DFT results

* VNbO4 [P2/c], (001) surface, 10.0 Å film: GGA-PBEsol density of states within about 0.2 eV of the Fermi energy 0.334 states/eV per atom, spin polarization near EF 99.15 %, maximum spin magnetic moment on a single atom 1.510 μ_B
* Zr2MoGe2 [P4/mbm], (100) surface, 6.8 Å film: HISS+SOC density of states within about 0.2 eV of the Fermi energy 0.726 states/eV per atom
* tetragonal BaPtPdIn2(100) [P4/nmm, No. 129], 7.1-Å-thick slab: HSE (remark: doubtful: the cells may differ in a second way, such as a distortion that only some of them made, so their differences needn't come from the stated change) density of states within about 0.2 eV of the Fermi energy 0.380 states/eV per atom
* VSnSSe3 [Pm], sheet, 2 layers: BEEF-vdW density of states within about 0.2 eV of the Fermi energy 0.534 states/eV per atom, maximum spin magnetic moment on a single atom 1.069 μ_B
* tetragonal SrPt2GaAl [I-4m2, No. 119]: HSE density of states within about 0.2 eV of the Fermi energy 0.386 states/eV per atom
* tetragonal NiCu3(100) [I4/mmm, No. 139], 7.1-Å-thick slab: HSE (remark: doubtful) density of states within about 0.2 eV of the Fermi energy 0.199 states/eV per atom
* cubic HfAuCuZn(110) [F-43m, No. 216], 6.7-Å-thick slab: GGA-PBEsol density of states within about 0.2 eV of the Fermi energy 0.660 states/eV per atom
* tetragonal RuRh4Pt4 [I4/mmm, No. 139]: GGA-PBEsol density of states within about 0.2 eV of the Fermi energy 1.479 states/eV per atom, Hill shear modulus 139.8 GPa, isotropic Young's modulus in the Voigt–Reuss–Hill (VRH) scheme 362.4 GPa, single-crystal elastic constant C11 493.9 GPa, single-crystal elastic constant C12 170.5 GPa, single-crystal elastic constant C13 220.9 GPa